Simulation summary

With r2SCAN+U+rVV10, we obtain for KLiFeCl5 in C2/c a formation energy of -1.58 eV/atom.
Calculations on HfZrAg4 in P4/mmm with DFT (r2SCAN) yield a formation energy of -0.02 eV/atom.
Calculations on Y8P3OS4 in R-3m with DFT (r2SCAN) yield a formation energy of -2.21 eV/atom.
Calculations on LiSrHoSe3 in C2/m with r2SCAN+rVV10 yield a formation energy of -2.09 eV/atom.
Calculations on Ba4Bi3NiO12 in Im-3m with r2SCAN+U yield a formation energy of -2.01 eV/atom.
With DFT (r2SCAN), we obtain for Y5ScRh6 in Cmmm a formation energy of -0.89 eV/atom.
Calculations on BaCaAu2Al2 in P-3m1 with DFT (r2SCAN) yield a formation energy of -0.64 eV/atom.
Calculations on La4GaSiN in Cmcm with DFT (r2SCAN) yield a formation energy of -0.85 eV/atom.
With DFT (r2SCAN), we obtain for cesium borohydride in P42/nmc a formation energy of -0.46 eV/atom. Experiment gives CsBH4 (Fm-3m) a formation enthalpy of -264 kJ/mol (298 K).
With DFT (r2SCAN), we obtain for Na4Sn2Si3O12 in R-3c a formation energy of -2.44 eV/atom.
With DFT (r2SCAN), we obtain for KAg2GeF8 in P-1 a formation energy of -2.16 eV/atom.
With r2SCAN+U, we obtain for LaFe2SnO6 in P1 a formation energy of -2.23 eV/atom.
Calculations on monoclinic Sm2SiO4Te with DFT (r2SCAN) yield a formation energy of -3.17 eV/atom.
Calculations on C10H10N6O in C2/c with r2SCAN+rVV10 yield a formation energy of -0.05 eV/atom.
With r2SCAN+rVV10, we obtain for Ba2TeS4 in P21/m a formation energy of -1.42 eV/atom.
Calculations on RbBiNiCl6 in P312 with r2SCAN+U+rVV10 yield a formation energy of -1.34 eV/atom.
Calculations on Sc2Hf2Zr3 in C2/m with DFT (r2SCAN) yield a formation energy of 0.05 eV/atom.
Calculations on Ta2NiSi in Amm2 with DFT (r2SCAN) yield a formation energy of -0.52 eV/atom.
Calculations on Ba2CaCu3F14 in C2/c with DFT (r2SCAN) yield a formation energy of -2.92 eV/atom.
With DFT (r2SCAN), we obtain for Ca2Rh4GeSb3 in P-4m2 a formation energy of -0.74 eV/atom.
Calculations on hexagonal dysprosium manganite in P63cm with r2SCAN+U yield a formation energy of -3.07 eV/atom.
Calculations on LaMnSi2 in Pnma with DFT (r2SCAN) yield a formation energy of -0.63 eV/atom.
Calculations on CaYAuTe3 in C2/m with r2SCAN+rVV10 yield a formation energy of -1.28 eV/atom.
Calculations on Na4Dy3PuS8 in R-3m with DFT (r2SCAN) yield a formation energy of -2.09 eV/atom.